DFT results

C6H6Br3N (P21/m) | r²SCAN+rVV10 | splitting of the top two valence bands: 0.32 eV